Calculated properties

When Li2YScSe4 [#10] is calculated with r2SCAN, the hole effective mass (harmonic mean over directions) is 0.623 m_e.